Simulation summary

At the level of a mean-field microkinetic model on rev-vdW-DF2 (worse than guessing on published processes), three-step thermal ALD of NiAl with Ni(PF3)4, Al(CH3)3 and H2 pulses, in that order, on NiAl(110) with mixed Al–Ni termination (doses: 10 Pa for 2 s then 100 Pa for 10 s then 100 Pa for 10 s, with 5 s purges) (remark: this model missed its lab check; no growth of NiAl, with solid C favoured; that may be false, as this functional puts deposition too far uphill) shows a net number of Al atoms deposited per unit area per cycle at 100 °C of 0.010 atoms/nm², a net number of Ni atoms deposited per unit area per cycle at 100 °C of 0.00 atoms/nm², a net number of Al atoms deposited per unit area per cycle at 400 °C of 0.27 atoms/nm² and a net number of Ni atoms deposited per unit area per cycle at 400 °C of 0.00 atoms/nm².
According to r2SCAN ΔSCF on r2SCAN+rVV10 geometries, a V atom (in C3H8O2V; bonded to 2 O and H, and to O of the surface) of the adsorbed product of the step O-VO(OiPr)2* → O-VHO(OiPr)* + Me2C=O (earlier: VO(OiPr)3 binds at O-H and loses OiPr as iPrOH) on α-cristobalite SiO2(101) surface with 4.9 single silanol groups per nm² (surface concentration Γ = 0.61 nm⁻²) (remark: not checked against measurements; the product may have lower forms; less sure, as electrons probably drifted into a level that the hole pulls down; less sure for a transition metal in a compound) has a core-level V 2p3/2 binding-energy shift (relative to V bonded to 4 O in gaseous VO(OiPr)3) of 0.33 eV and a final-state (screening) part of the V 2p3/2 shift (relative to V bonded to 4 O in gaseous VO(OiPr)3) of -0.43 eV.
At the r2SCAN level, an In atom (bonded to 5 O; 3.13 Å from the defect) at interstitial H (charge -1; as a hydroxyl; nearest metals Zn at 2.4 Å, Zn at 2.5 Å, Zn at 2.5 Å, Zn at 2.5 Å and In at 3.1 Å) in amorphous ternary oxide containing indium and zinc in a mole ratio of 1 to 2 (remark: such values missed their lab check, which had only other elements; a learned potential made the glass; it may ionize in a larger cell; metals trap two of the electrons, and in HSE06 such forms are almost never as stable as charge +1; includes a lasting rearrangement of the glass; the sign means little, as η is near 1) shows a nuclear quadrupole interaction constant C_Q(¹¹⁵In) of 189 MHz and an EFG tensor asymmetry of 0.95.
According to r2SCAN+rVV10, a single Cr adatom at a densely packed step edge of Ag(100) (remark: this method missed its lab check on metal adatoms) has an adsorption energy at the base of the step, with respect to an isolated atom (negative means binding) of -2.470 eV.
At the r2SCAN on HSE06 geometries level, a substitutional K impurity at the Al site (KAl) in aluminium nitride (AlN) (charge -1, spin 1/2, about Cs symmetry, nucleus: N with 4 Al at 1.86 to 1.90 Å, 2.73 Å from the atom with the most spin, mean of 2 alike) shows a ¹⁴N NQCC of -0.23 MHz and a ∫(ρ↑ − ρ↓) dV over the atom's Voronoi cell of 0.048 electrons.
According to r2SCAN, cleavage on the (0001) plane of ZnO [P63mc] (wurtzite structure, with a stepped cut in a cell of 6.48 × 6.48 Å at 60°) (remark: not checked against measurements; may depend on the slab's thickness) has a work of cleavage into two relaxed surfaces with the energetically most favourable structure found at the r2SCAN level of 3.09 J m⁻².
At the r2SCAN ΔSCF on r2SCAN+rVV10 geometries level, a C atom (bonded to 3 H and Si; C-Si 1.88 Å) of intact adsorbed SiMe2(NMe2)2 on pristine β-Ga2O3(010) (surface concentration Γ = 0.73 nm⁻²) (remark: its lab check passed, but had no case like this; the surface is metastable, as it has a lower form; at best metastable, as a reacted form is lower) shows a C 1s BE (vs. E_vac of the adsorbate-free surface, one-point calibration to experiment) of 291.09 eV.
According to harmonic transition-state theory on rev-vdW-DF2, the surface step Zr(C2H4)I3* → ZrI3* + C2H4* on Al-terminated ZrAl3(110) with the D0₂₃ structure (remark: this method missed its lab check on barriers; no saddle was found on the path) has a lg(k_fwd/s⁻¹) at 200 °C of 7.3, a lg(k_fwd/s⁻¹) at 300 °C of 8.5, a lg(k_fwd/s⁻¹) at 400 °C of 9.4 and a log10 of the backward rate constant in site⁻¹ s⁻¹ at 300 °C and unit coverages of 10.9.
At the r2SCAN level, rhenium at the coincidence-lattice interface between the (110) face of Mo and the (0001) face of Ti (one solute per 1.05 nm² of interface, lattice-matched at 15:14 surface cells with a 0.4° twist, mismatch strain of 1.4% and -0.6% taken up by Ti) (remark: this method missed its lab check; an idealized interface, with no sites tried inside the Ti; the partner has distorted; a lower, rearranged form isn't counted; may depend strongly on the coverage; the host has moments that may be an artifact) shows a Δ(2γ_int) per solute atom in the Rice-Wang model, solute on the Ti fracture surface (negative = embrittling) of 2.29 eV and a Δ(2γ_int), solute on the Ti fracture surface of 0.35 J m⁻².
According to HSE06, a substitutional Be impurity at the Si site adjacent to a substitutional P impurity at the C site (BeSi–PC) in 4H-carborundum (most stable geometry for each charge state) (remark: not checked against measurements) has a lowest eigenvalue of the elastic dipole tensor in charge state -1, with the Fermi level at the VBM (positive for lattice expansion) of 11.3 eV, an intermediate principal value of the elastic dipole tensor (positive = expansive) for charge state -1, Fermi level at the VBM of 12.2 eV and a largest eigenvalue of the defect force-dipole tensor at charge -1, with the Fermi level at the valence band edge (positive when the defect expands the lattice) of 16.2 eV.
According to LC-ωPBE-D3(BJ)/SMD//B3LYP-D4, the reaction of the OH⁻ anion with GeH2(SiH3)–SiH3 (model compound for SiGe) that cleaves the Ge–Si linkage in water (direct reaction in 1 M etchant without forming an adduct, 6 extra explicit solvent waters) (remark: this method missed its lab check; no saddle was found, so a constrained structure stands in for it) has a G(TS1) − G(separated reactants) for Ge-O formation and Ge-Si cleavage at 25 °C of 129.7 kJ mol⁻¹.
At the ωB97X-D3(BJ) level, the transition state of the gas-phase ligand exchange Si(CH3)3(N(CH3)2) + GeH4 → SiH(CH3)3 + GeH3N(CH3)2 (singlet path) shows an abs(ν_imag) of 134 cm-1, an internuclear distance R(Si–Ge) of the additional bond between the two reactant fragments of 2.97 angstrom, a Mayer bond order for the additional inter-reactant Si-Ge bond of 0.13 and an overall charge on the first reactant's atoms by Hirshfeld (stockholder) partitioning of 0.04 e.
At the RPBE//rev-vdW-DF2 level, H2O* dissociation to OH* and H* on the Rh(211) surface with 1.7 preadsorbed EtCp ligands per nm² (1.78 nm² of surface per periodic cell) (remark: not checked against measurements) shows a reaction energy for separately adsorbed reactants and products of -0.38 eV.
According to r2SCAN-D4//ωB97X-D3(BJ), the gas-phase dissociative ionization e⁻ + MgCp(iPr) → MgCp⁺ + iPr + 2 e⁻ (remark: not checked against measurements) has a 0 K thermochemical limit for the reaction of 8.50 eV.
At the LAK on r2SCAN geometries level, an In atom (bonded to 6 O at 2.12 to 2.30 Å) in amorphous In-Ga-Zn oxide (In:Ga:Zn = 1:2:1) (defect-free, quenched sample 6) (remark: such values missed their lab check, which had only other elements; a learned potential made the glass; the sign means little, as η is near 1) shows a nuclear quadrupole interaction constant C_Q(¹¹⁵In) of 183 MHz.
According to ωB97X-D3(BJ), the vapor-phase conversion of RhCl3 to Rh((CH3)3CNH)Cl2 by protonolysis with (CH3)3CNH2 (byproduct HCl) (remark: a ground state's spin is unsure) has a Rh-N distance (new bond, first product) of 1.85 angstrom, a BO_Mayer(Rh–N) of the new bond in product 1 of 1.14 and a q_Hirshfeld(Rh) in product 1 of 0.43 e.
According to HSE06, Al-substituted ZrO2 in the tetragonal P42/nmc structure (12.5% of cation sites, filled layer by layer in adjacent planes normal to the polar phase's c axis) with charge-balancing vacancies on 3.12% of the O sublattice (no external stress, supercell composition Zr28Al4O62) (remark: the same calculation in r2SCAN+rVV10 missed its lab check; the tetragonal cell is distorted, and is tetragonal only on average; the cell is held, and may deform if free; functionals disagree widely) has a one third of the trace of the static dielectric tensor at fixed strain of 28.6, an ε_min^S (static, smallest principal value) of 18.1, an intermediate principal low-frequency dielectric constant at constant strain, ionic plus electronic of 27.8 and a maximum principal static dielectric constant, strain-clamped of 39.8.
At the r2SCAN level, a substitutional Al impurity at the Hf site adjacent to a substitutional Sn impurity at the Hf site (AlHf–SnHf) in monoclinic hafnium(IV) oxide [P21/c, #14] (most stable geometry for each charge state) (remark: not checked against measurements) shows a transition level ε(-/3-) measured from the VBM of 3.76 eV, a pressure coefficient of the (-1/-3) charge transition level with respect to the valence band edge of 51 meV/GPa and a linear pressure coefficient of E_CBM − ε(-1/-3) of -46 meV/GPa.
According to r2SCAN+rVV10, the band of the O-H stretch of weakly hydrogen-bonded OH bonded to two Al (the higher in wavenumber of 2 such; 2 modes per cell) at the reacting site after the step Ru(chd)(CO)3 → Ru(chd)(CO)2* + CO (chd = 1,3-cyclohexadiene) on hydroxyl-covered (0001) face of alpha-Al2O3 with 15.3 bridged OH groups/nm² (cell covering 1.4 square nanometres) (remark: such values missed their lab check in r2SCAN+rVV10; the product may have lower forms) has a lower end of the band's harmonic frequency range of 3858 cm-1 and a highest harmonic frequency in the band of 3864 cm-1.
According to r2SCAN, the Si interstitial (Si_i) in divanadium nitride (V2N) [P-31m, #162] has a QTAIM atomic charge q(Si) of -0.96 e, a local magnetic moment on Si of 0 Bohr magnetons, a V_rel of 15.6 Å3 and a shortest Si-V interatomic distance of 2.16 angstrom.
At the RPBE//r2SCAN+rVV10 level, the reaction O(surface) + 2 HF(g) → 2 F(surface) + H2O(g) on fluorinated anatase TiO2(101), with 5.2 terminal F and 5.2 bridging F per nm², after replacing 0.9 O per nm² by 2 F each (1.16 nm² cell) (remark: not checked against measurements; a rebuilt layer, which a real surface needn't reach) shows a mean energy of reaction for building up this coverage from zero of -0.33 eV.
According to HSE06-D3(BJ)//r2SCAN+rVV10 with a ωB97M-V cluster correction, the etch step Br2(g) → Br (held as an anion, near the surface but with no covalent bond to it) + Br (on the site's own Si and its neighbour Si), with the surface's Si-Si (the named bond) parted (the first reaction of Br2 near the Si-Si chain bond of (*Si)(*SiH)SiBr2; once the site has reacted with 1 HBr) on hydrogen-terminated silicon (110) with one Si-H bond per top-layer atom (computational cell spanning 1.25 nm² in the surface plane) (remark: not checked against measurements) has an E_ads = E(surface + reactant) − E(surface) − E(reactant) of -0.32 eV and an E(product) − E(separated reactants) of 0.07 eV.
According to HSE06 on r2SCAN geometries, a Zn atom (bonded to 4 O; 3.77 Å from the defect) at an O vacancy with one H 3.0 Å away (charge -1; as H on metal; the missing O was bonded to 1 In and 3 Zn; the metals nearest to the vacant site are Zn at 1.4 Å, Zn at 1.5 Å, In at 2.1 Å, Zn at 2.5 Å and Zn at 3.2 Å) in amorphous ternary oxide containing indium and zinc in a mole ratio of 1 to 3 (remark: such values missed their lab check; a learned potential made the glass; it may ionize in a larger cell; metals trap two of the electrons, and in HSE06 such forms are almost never as stable as charge +1) has a ⁶⁷Zn C_Q of 19.0 MHz.
At the r2SCAN+rVV10 level, the etch step (*N)2SiCl2 + HCl(g) → (*N)SiCl3 + *NH (HCl breaking the Si-N back bond; once the site has reacted with 1 HCl; the site also has a dative bond to *NH2) on (0001) face of beta-Si3N4 bearing 6.0 chlorine atoms and 6.0 NH groups per square nanometer (computational cell spanning 1.50 nm² in the surface plane) (remark: this method missed its lab check on barriers; a barrierless path may exist; a higher saddle may lie on the way; includes the relief of any strain from the step before; other bonds change too; the saddle covers only a later part of the step; the saddle covers only part of the step) shows a reverse activation barrier of 3.44 eV.